* a-Al2O3/a-SiO2 interface with a nearby oxygen vacancy, 4.5 Å into the amorphous SiO2 from interface 2, at a site bonded to 2 Si: HISS (remark: one site in one model; a metastable level in HSE06; not converged with the cell's size; the same calculation in HSE06 missed its lab check) (+2/+1) charge transition level above the a-Al2O3 VBM 3.72 eV
* Lu-substituted polar orthorhombic ZrO2 with Lu on 6.25% of cation sites and 1.56% of the O sites vacant to compensate it, (111) film at 0% biaxial strain, one quasi-random Zr30Lu2O63 cell: r2SCAN+rVV10 (remark: not checked against measurements) a-axis lattice constant 5.270 Å, lattice parameter b 5.070 Å, unit-cell parameter c 5.112 Å
* amorphous SiO2 surface with 4.1 OH groups per nm², band of the O-H stretch of weakly hydrogen-bonded OH bonded to Si (the higher in wavenumber of 2 such; one mode per cell) at the reacting site before the step O-H* + O-MoCl4* → (O)2MoCl3* + HCl (earlier: MoCl5 binds at O-H and loses Cl as HCl), 1.5 nm² cell: rev-vdW-DF2 (remark: not checked against measurements; one small patch, and a learned potential made the glass) surface-normal component of the infrared intensity per cell 74 km/mol
* interfacial Co in the Ru(0001)/N-TiN(111) coincidence interface (N-terminated TiN), one solute atom per 1.01 nm², matched at 16:13 surface cells, rotated by 13.9°, TiN strained by 0.3% and 0.3%: r²SCAN (remark: this method missed its lab check; an idealized interface, with no sites tried inside the TiN) solute-induced change in the work of separation per solute atom in the Rice-Wang model, solute on the TiN side after fracture (negative = embrittling) -0.59 eV, W_sep(segregated) − W_sep(clean) per unit area, solute on the TiN fracture surface -0.09 J/m2
* pristine am-InGaZnO4 surface, surface Ga atom (bonded to 3 O, and to Cl of the adsorbate; 1.1 Å below the adsorbate-free surface's top heavy atom) beside reacted SiCl4 (split into Cl3Si (on O and Zn) and Cl (on Ga)), coverage 0.86 per nm²: HSE06 ΔSCF on r2SCAN+rVV10 geometries (remark: its lab check passed, but had no case like this; one small patch, and a learned potential made the glass; other products may be lower) binding energy offset of the gallium 2p3/2 photoemission peak from the substrate's own peak 0.66 eV
* C (carbon) (Fd-3m), Y_C, neutral, 1 unpaired electron: HSE06 (partly with r2SCAN force constants) + T-matrix and Boltzmann transport (remark: the same calculation in r2SCAN missed its lab check; leaves out scattering by the defect's spin or reorientation; rough, as it's largely extrapolated to long waves; from a small supercell, whose images affect the defect strongly; rough, as an atom is too loosely held to be harmonic) 300 K lattice thermal conductivity at a defect density of 1E21 cm-3 82.2 W/(m·K)
* an isolated pair of neutral C and W atoms, lowest electronic state found, spin-unrestricted: scalar-relativistic MP2 (remark: unlike r2SCAN's) net unpaired electron count at an internuclear distance of 0.6 Å 0.00, net unpaired electron count at an internuclear distance of 0.7 Å 0.00, net unpaired electron count at an internuclear distance of 0.8 Å 4
* ordered Hf0.5Zr0.5O2 (Pc), Ge_Hf, polar orthorhombic phase, Hf and Zr in alternate (001) planes, charge +1, spin 1/2, about C1 symmetry, nucleus: O with 1 Ge at 1.89 Å, 1 Zr at 2.39 Å and 1 Hf at 2.60 Å, with the most spin: r2SCAN on HSE06 geometries (remark: in a test radical the isotropic part was over 25% off the all-electron value) isotropic ¹⁷O hyperfine constant A_iso -79.5 MHz, b(¹⁷O) in A∥ = a + 2b -98.1 MHz
* wurtzite GaN with Mg on 8.33% of the cation sites and Ti on 8.33% of the cation sites, (0001) film at -2% biaxial strain, one quasi-random Ga40Mg4Ti4N48 cell: r2SCAN+rVV10 (remark: not checked against measurements) thickness coupling coefficient kt² 1.1 %
* dissociation of adsorbed C2H2 into 2 adsorbed CH on Ru(0001) at an O precoverage of 3.9 nm⁻², 1.02 nm² cell: RPBE//rev-vdW-DF2 energy barrier for the surface reaction from the adsorbed initial state 0.89 eV, transition-state energy relative to the separately adsorbed products 0.83 eV, transition-state destabilisation relative to the clean surface, both energies referenced to the gas (positive = less stable) 0.65 eV
* an extra Cd atom in hydrogenated amorphous silicon nitride (SiN:H) with 20% H, charge 0, mean over cells: r²SCAN (remark: not checked against measurements; the glass is a bond-switching model; a lower path may be missing) Em for migration 10 Å away from the lowest-energy site 2.67 eV
* electron-impact ion-pair formation from gas-phase SiClBr2I giving SiBr2I⁺ and Cl⁻: PBE0-D3(BJ)//ωB97X-D3(BJ) (remark: not checked against measurements) minimum energy thermochemically required for the reaction at 0 K 8.33 eV
* 4H-silicon carbide (P6_3mc), Fe_C, 4H polytype, quasi-cubic (k) C site, charge +2, 2 unpaired electrons, Fe relaxed off the site: PBEsol (partly with r2SCAN force constants) + T-matrix (remark: not checked against measurements; the defect's scattering is probably a little low; a weak resonance can come from the cell's size; leaves out scattering by the defect's spin or reorientation; from a small supercell, whose images affect the defect strongly; rough, as it relaxed to another structure than r2SCAN's; that move may be an artifact of one k-point; sensitive to a small gap between the defect's levels) ν_res for phonon scattering 3.5 THz
* an O vacancy in amorphous In-Ga-Zn oxide (In:Ga:Zn = 2:1:2), 161-atom sample no. 7: HSE06 + transition-state theory with r2SCAN prefactors (remark: a learned potential made the glass; not checked against measurements; the highest saddle's energy is only estimated) log10(D [cm²/s]) (q = +2, T = 100 °C) -19.0, log10(D [cm²/s]) (q = +2, T = 200 °C) -15.1, log10(D [cm²/s]) (q = +2, T = 300 °C) -12.6, log10(D [cm²/s]) (q = +2, T = 400 °C) -10.9
* gaseous RuMe, name: methylruthenium: CCSD(T)//ωB97X-D3(BJ) (remark: not checked against measurements) ionisation energy (vertical) 7.46 eV, electron affinity at the fixed neutral geometry 0.81 eV, EA_adiab 0.83 eV, vertical photodetachment energy of the anion 0.82 eV
* BaF2 (barium fluoride) (Fm-3m), cleavage along the (110) plane, fluorite-type structure, with a stepped cut in a cell of 4.38 × 12.39 Å: PBEsol on rescaled r2SCAN geometries (remark: not checked against measurements) work of cleavage into two relaxed surfaces with the energetically most favourable structure found at the r2SCAN level 0.818 J/m2
* gaseous SO2, name: sulfur dioxide: ωB97M-V//ωB97X-D3(BJ) S 3p weight in the excess-electron MO of the relaxed anion 52 %, O 2p weight in the excess-electron MO of the relaxed anion 44 %, proportion of the added electron's orbital lying outside the occupied shells of the free atoms at the optimized anion geometry 4 %, root-mean-square orbital radius r_rms of the excess electron (relaxed anion) 1.6 Å
* gaseous RuBr, name: ruthenium monobromide: CCSD(T)//ωB97X-D3(BJ) (remark: not checked against measurements; includes a large, rough spin-orbit shift; not a one-electron transition, so may not be a spectrum's first strong band) electron affinity at the fixed neutral geometry 1.52 eV, vertical photodetachment energy of the anion 1.64 eV
* gaseous SiCpH3, name: (cyclopentadienyl)silane: ωB97M-V//ωB97X-D3(BJ) proportion of C 2p character in the vertically ionised molecular orbital 97 %, rms radius of the orbital vacated by ionization without geometry relaxation 1.7 Å
* diamond cubic silicon (Fd-3m), nearest-neighbor N_i–Ge_Si pair, charge -1, atom: Si with 1 N at 1.64 Å, 2 Si at 2.31 to 2.32 Å and 1 Ge at 2.38 Å, 1.6 Å from the defect: HSE06 ΔSCF on r2SCAN geometries (remark: such values missed their lab check; one k-point can split like atoms by about 0.3 eV; the frozen core may make Si's shifts 10 to 20% too large) Si 2p core-level shift relative to the perfect crystal -0.67 eV
* Lu/Ta-codoped ZrO2 in the antipolar Pbca phase, 12.5 cation% Lu and 12.5 cation% Ta, stress-free, one quasi-random Zr24Lu4Ta4O64 cell: r2SCAN+rVV10 effective coordination number of O 3.4, average bond length of O 2.137 Å
* aqueous equilibrium [MnF4(H2O)2]⁻ + F⁻ ⇌ [MnF5]²⁻ + 2 H2O: r2SCAN-D4/SMD//B3LYP-D4 with no outer waters (remark: the same calculation in ωB97M-V/SMD missed its lab check; the method's mean absolute error on like measurements is 8.8 log units) log10 of the complex formation constant at 25 °C 9.3
* AlCl3/hydroxylated α-Al2O3(0001), bridging OH density 15.3 nm⁻², coverage 0.73 per nm², intact: r2SCAN+rVV10 length of the shortest adsorbate-to-surface Al-O bond 1.82 Å, minimum H-bond length, surface O-H···Cl (H···acceptor distance) 2.19 Å, largest change in aluminum-chlorine bond length on adsorption 0.087 Å
* single Cd adatom on a free-standing pristine 1T-PtSe2 monolayer: HSE06+rVV10 on r2SCAN+rVV10 geometries (remark: not checked against measurements) ΔE‡ for passage through the sheet, relative to the landing site 2.39 eV
* hydroxylated monoclinic HfO2(-111), with 2.3 terminal OH and 2.3 bridging OH per nm², C atom (in C6H16HfN2; bonded to 2 H, N and C; C-N 1.49 Å, C-C 1.53 Å) of the adsorbed product of the step O-H* + O-Hf(NEtMe)3* → (O)2Hf(NEtMe)2* + HNEtMe (earlier: Hf(NEtMe)4 binds at O-H and loses NEtMe as HNEtMe), coverage 0.76 per nm²: HSE06 ΔSCF on r2SCAN+rVV10 geometries (remark: its lab check passed, but had no case like this; the product may have lower forms) C 1s XPS peak position on a binding-energy scale zeroed at the adsorbate-free surface's vacuum level and calibrated with one measured line 289.97 eV
* gas-phase reaction SiCl(OH)3 → SiCl(OH)2 + OH: a collision-limit estimate on PBE0-D3(BJ) (remark: not checked against measurements) log₁₀ of the upper-bound high-pressure-limit rate coefficient in s⁻¹ at 200 °C -40.8, log₁₀ of the upper-bound high-pressure-limit rate coefficient in s⁻¹ at 300 °C -30.5, log₁₀ of the upper-bound high-pressure-limit rate coefficient in s⁻¹ at 400 °C -23.2
* Al2O3 on cation-terminated In0.5Ga0.5As(001), O atom (bonded to 1 Al at 1.75 Å and 1 Ga at 1.86 Å with an angle of 111°; 0.1 Å into the amorphous Al2O3 from the interface) in a stack: HSE06 (remark: one small model of the interface; the alloy is an ordered stand-in) q_IAO(O) in the ground state -0.88 e
* wurtzite Al0.75Sc0.25N with 16.7% Y on the cation sublattice, (0001) film at +1% biaxial strain, one quasi-random Al28Sc12Y8N48 cell: r2SCAN+rVV10 mean BEC of N perpendicular to c -2.83 e, Z*33(N), mean, with axis 3 along c -3.01 e
* the reaction SiCl3CH3* → SiCl2CH3* + Cl* on Si-terminated NbSi2(10-12): RPBE//rev-vdW-DF2 (remark: not checked against measurements) reaction energy for separately adsorbed reactants and products -0.38 eV
* Ni(NO) on Ni/Si-terminated NiSi(111): RPBE//rev-vdW-DF2 (remark: the same calculation in rev-vdW-DF2 missed its lab check; some starts fell apart, so it may be short-lived) ΔE_form (ref. Ni(s), NH3(g), H2O(g), H2(g)) 1.79 eV
* gaseous CuCp(CO)⁻, doublet, anion of: carbonyl(cyclopentadienyl)copper: ωB97X-D3(BJ) (remark: the ion is at best metastable) minimum center–ligand bond length r(Cu–C) 1.890 Å, maximum centre-to-ligand Cu–C distance 2.852 Å, θ(C-Cu-Cp) 149 deg
* elementary step CH2C(O)CHC(CH2)O* → CH2C(O)CHC(CH)O* + H* on CO-covered Rh(111) with 6.0 preadsorbed CO per nm², 1.01 nm² cell: rev-vdW-DF2 (remark: this method missed its lab check on clean surfaces' barriers) energy barrier for the surface reaction from the adsorbed initial state 1.18 eV, transition-state energy relative to the separately adsorbed products 0.57 eV, transition-state destabilisation relative to the clean surface, both energies referenced to the gas (positive = less stable) 0.39 eV